DFT results

transition state of the gas-phase reaction HfCpCl3 + cyclo[NHSiH2NHSiH2] → Hf(NHSiH2NHSiH2(cyclo[CHCHCHCHCH]))Cl3, singlet path; second reactant: a molecular model of a silazane ring of two Si; surface modeled: silicon nitride
functional: ωB97X-D3(BJ)
remark: another of the model's groups binds in the highest saddle, which may lie too low
C-Si Mayer bond order (additional bond between the two reactants): 0.31
total Hirshfeld charge on the first reactant's atoms: -0.09 e